Simulation summary

According to RPBE//rev-vdW-DF2, an adlayer of MoCp on Mo(111) (periodic surface cell of 1.55 square nanometres) (remark: not checked against measurements) has an E_form per adsorbate (mean, 4.5 nm⁻², reference states Mo(s), CH4(g), H2(g)) of 6.35 eV.

At the optB88-vdW//rev-vdW-DF2 level, HCOO adlayer on the Ru(10-15) surface (periodic surface cell of 1.35 square nanometres) (remark: a forced packing, past saturation) shows an adlayer formation energy per adsorbate at 11.8 nm⁻², from H2O(g), CH4(g) and H2(g) of 1.46 eV.

According to r2SCAN+rVV10//rev-vdW-DF2, a layer of adsorbed CH3O on Si-terminated C49 TiSi2(021) (lattice parameters a < c < b) (periodic surface cell of 1.36 square nanometres) (remark: not checked against measurements; the surface itself rearranges) has an adlayer formation energy per adsorbate at 8.8 nm⁻², from CH4(g), H2O(g) and H2(g) of 0.09 eV and an adlayer formation energy per adsorbate at 9.6 nm⁻², from CH4(g), H2O(g) and H2(g) of 0.15 eV.